Simulation summary

compound  space group  case  method  remark  result
Ag₂RhSc  #139  -  PBEsol  without LO-TO splitting  top optical phonon 232 cm⁻¹
MgSe  #136  (100) plane strained biaxially by +1.6%  r²SCAN+D3(BJ)  without LO-TO splitting  top optical phonon 317 cm⁻¹
MoTa₃Ge₂C₂  #156  -  LDA  -  volume 13.5 Å³ per atom
HfTeH₂  #160  -  HSE06  -  theoretical band gap 0.80 eV
RbCs₃N₆Cl₂  #75  -  LDA  -  energy of formation -1.01 eV per atom
ordered Sr₀.₇₅Ca₀.₂₅Se  #221  -  PBEsol  -  birefringence (extraordinary less ordinary index) 0.000
Ni₂ZrSc  #38  -  SevenNet-l3i5 (machine-learned potential)  -  volume 16.8 Å³ per atom
ZnMgHg₄SeTe₅  #8  -  r2SCAN  -  volume 32.8 Å³ per atom
Ti6In2P  P-62m  -  HSE06  -  theoretical band gap 0.00 eV
Zn₂SiGeSb₄  #82  -  PET-MAD-S 1.6 (machine-learned potential)  -  shear modulus (Hill average) 28.59 GPa; Young's modulus (Hill average) 72.56 GPa; highest zone-centre vibration of the computed cell 327.7 cm⁻¹; energy of mixing from ZnGeSb2 and ZnSiSb2 in the I-42d structure -0.598 meV/atom; Poisson's ratio (Hill average) 0.269; longitudinal speed of sound in a polycrystal 4.118 km/s
Be₃Hg₂S₄Se  #160  -  PET-OMat-S (machine-learned potential)  -  bulk modulus 63 GPa
MgBaPO₄F  #15  -  HSE06  -  mean electron mass 0.45 electron masses